Crystal; Symmetry; Case; Functional; Remark; Result
BiSF; P3m1; -; TASK; -; "direction-averaged hole mass m_h (harmonic mean) 1.136 m_0; median photon energy of the optical transitions 5.818 eV"
zincblende Si0.5Ge0.5; -; -; WC; -; direction-averaged hole mass m_h (harmonic mean) 0.144 m_0
MgHgZn2TeSe3; Cc; -; DFT-r2SCAN; -; "direction-averaged hole mass m_h (harmonic mean) 0.248 m_0; total energy with respect to the Cm configuration with 67% unlike-atom pairs -2.772 meV atom⁻¹"
zirconium dioxide; Pca21; -; DFT-r2SCAN; -; direction-averaged hole mass m_h (harmonic mean) 1.930 m_0
AcCuTeO6; P312; -; mBEEF; doubtful; direction-averaged hole mass m_h (harmonic mean) 5.308 m_0
La3NbO7; Pnma; +1.2% isotropic strain within the (100) plane; optPBE-vdW; -; direction-averaged hole mass m_h (harmonic mean) 3.277 m_0
lithium scandate; R-3m; -; mBJ; doubtful; direction-averaged hole mass m_h (harmonic mean) 1.451 m_0
ZrSn2S4Se2; Cm; +1.6% uniaxial strain parallel to [010]; LAK; -; direction-averaged hole mass m_h (harmonic mean) 0.503 m_0
Ga4TeSeS2; -; two-dimensional structure, +1.5% uniaxial strain along the shortest lattice vector, other dimensions fixed; DFT-PBEsol; -; "direction-averaged hole mass m_h (harmonic mean) 0.229 m_0; strain energy per atom 1.401 meV atom⁻¹; uniaxial stress (tension positive) 1.099 N/m"
LiYRhSb; F-43m; -; DFT-r2SCAN; -; "direction-averaged hole mass m_h (harmonic mean) 0.262 m_0; Voigt–Reuss–Hill shear modulus 53.75 GPa; Hill-averaged Young's modulus 137.5 GPa; second-order elastic constant C11 157.2 GPa; second-order elastic constant C12 76.73 GPa"
Na2ScBiSe2S2; P2/m; ε_biax = +1.5% in the (001) plane, all other strains zero; vdW-DF-cx; -; "direction-averaged hole mass m_h (harmonic mean) 0.422 m_0; strain energy per atom 3.592 meV atom⁻¹; average in-plane stress (tensile positive) 1.759 GPa"
LiAgB2S4; I-4; +2.25% shear strain between [110] and [001]; DFT-HSE06; doubtful; direction-averaged hole mass m_h (harmonic mean) 1.026 m_0
LiP3O8; C2/m; -; DFT (LDA); -; direction-averaged hole mass m_h (harmonic mean) 1.673 m_0
Ga6Al2Se5S3; P3m1; -; vdW-DF; -; direction-averaged hole mass m_h (harmonic mean) 0.666 m_0
C10H10Br2N2; P-1; external pressure of 3 GPa; HISS; doubtful; direction-averaged hole mass m_h (harmonic mean) 2.124 m_0
SrYCuS2Se; Cmcm; -; DFT-PBEsol; -; direction-averaged hole mass m_h (harmonic mean) 0.524 m_0